Simulation summary

Task: estimate the PBEsol+SOC result for CoPt2NiAl4 (Pmmm).
Answer: density of states within about 0.4 eV of the Fermi level 0.464 states/eV per atom, largest spin moment on one atom 0.638 μB and largest orbital moment on one atom, in size 0.033 μB

Task: estimate the r²SCAN result for orthorhombic Cu2 Sc1 (#74).
Answer: density of states within about 0.4 eV of the Fermi level 0.643 states/eV per atom

Q: What does OFR2 give for La4MgAgPb2 (P4/mmm) (1 + 1 superlattice)?
A: The density of states within about 0.4 eV of the Fermi level is 0.878 states/eV per atom.

Task: estimate the PBEsol result for rhombohedral C1 Sc3 (#166).
Answer: density of states within about 0.4 eV of the Fermi level 1.163 states/eV per atom

Q: What does SCAN give for cubic barium titanium trisulfide (BaTiS₃) (#221)?
A: The density of states within about 0.4 eV of the Fermi level is 0.208 states/eV per atom.

Task: estimate the HSE06 result for tetragonal Ba2 Hg1 Sn1 (#123).
Answer: density of states within about 0.4 eV of the Fermi level 0.440 states/eV per atom

Q: What does PBEsol give for Cu3Au-type ZrIr₃?
A: The density of states within about 0.4 eV of the Fermi level is 0.723 states/eV per atom.

Q: What does PBEsol give for Cu3Ni3Li2 (R-3m) (2 + 2 superlattice)?
A: The density of states within about 0.4 eV of the Fermi level is 0.870 states/eV per atom, the spin polarisation near the Fermi level is -22.52 % and the largest spin moment on one atom is 0.257 μB.

Q: What does r²SCAN give for orthorhombic Co4 Ni1 Pt1 (#31) (2 + 2 superlattice)?
A: The density of states within about 0.4 eV of the Fermi level is 0.852 states/eV per atom, the spin polarisation near the Fermi level is -72.57 % and the largest spin moment on one atom is 1.980 μB.

Task: estimate the HSE06 result for orthorhombic Co1 Fe1 Hf2 Ni2 Zr2 (#38) (2 + 2 superlattice).
Answer: density of states within about 0.4 eV of the Fermi level 0.593 states/eV per atom

Task: estimate the LAK result for tetragonal Co1 Cu1 La1 Si2 (#129).
Answer: density of states within about 0.4 eV of the Fermi level 0.601 states/eV per atom

Task: estimate the MVS result for tetragonal Cu1 Hf1 (#129).
Answer: density of states within about 0.4 eV of the Fermi level 0.488 states/eV per atom

Task: estimate the LAK result for rock-salt titanium(III) nitride.
Answer: density of states within about 0.4 eV of the Fermi level 0.430 states/eV per atom

Task: estimate the r²SCAN result for C15 TiCr₂.
Answer: density of states within about 0.4 eV of the Fermi level 0.583 states/eV per atom, shear modulus (Hill average) 79.30 GPa, Young's modulus (Hill average) 211.6 GPa, elastic constant C11 304.2 GPa, elastic constant C12 166.9 GPa and elastic constant C44 87.30 GPa

Q: What does MGGAC give for MoWN2 (P-6m2) (1 + 1 superlattice)?
A: The density of states within about 0.4 eV of the Fermi level is 0.559 states/eV per atom.

Task: estimate the OFR2 result for tetragonal Al4 Cd1 Mg1 Y6 (#123) (1 + 1 superlattice).
Answer: density of states within about 0.4 eV of the Fermi level 0.565 states/eV per atom

Q: What does HSE06 give for rhombohedral Ca1 Hf1 Sb2 (#166)?
A: The density of states within about 0.4 eV of the Fermi level is 0.157 states/eV per atom.

Task: estimate the MGGAC result for rhombohedral S1 Se1 Ti1 (#160) (2 + 2 superlattice).
Answer: density of states within about 0.4 eV of the Fermi level 0.264 states/eV per atom

Q: What does SG4 give for tetragonal Ba8 Ge1 P2 Pb1 (#123) (2 + 2 superlattice)?
A: The density of states within about 0.4 eV of the Fermi level is 0.617 states/eV per atom.

Q: What does BEEF-vdW give for MnCo3Ga4 (P4/mmm)?
A: The density of states within about 0.4 eV of the Fermi level is 0.554 states/eV per atom, the spin polarisation near the Fermi level is -4.94 % and the largest spin moment on one atom is 2.678 μB.

Q: What does WC give for tetragonal Al1 Ga1 Os8 (#83) (1 + 1 superlattice)?
A: The density of states within about 0.4 eV of the Fermi level is 0.960 states/eV per atom.

Q: What does MS-B86bl give for rhombohedral C1 Ga1 Hf2 (#160)?
A: The density of states within about 0.4 eV of the Fermi level is 0.337 states/eV per atom.

Task: estimate the PBEsol result for hexagonal Au2 In1 Sn1 (#187) (3 + 3 superlattice).
Answer: density of states within about 0.4 eV of the Fermi level 0.358 states/eV per atom, Poisson's ratio (Hill average) 0.377, longitudinal speed of sound in a polycrystal 3.232 km/s, transverse speed of sound in a polycrystal 1.436 km/s and elastic Debye temperature 171.8 K

Q: What does r²SCAN give for tetragonal Hf2 In1 Sc4 Tl1 (#123) (3 + 3 superlattice)?
A: The density of states within about 0.4 eV of the Fermi level is 0.945 states/eV per atom.